Calculated properties

Calculations on defect complex of Al_Ga and H near the interface of amorphous SiO2 on amorphous InGaZnO4 (depth in a-InGaZnO4 = 0.3 Å, relative to interface 1) with HISS (remark: one site in one model; shallow levels aren't counted) yield a stable charge across the gap of amorphous InGaZnO4 of 1 e. Calculations on an O vacancy with added H near the interface of amorphous Al2O3 on amorphous InGaZnO4 (0.4 Å into the amorphous Al2O3 from interface 2) with HSE06 (remark: one site in one model; shallow levels aren't counted; the passivant doesn't stay bonded at the defect; includes a wider rearrangement of the stack) yield a stable charge across the gap of amorphous InGaZnO4 of 3 e.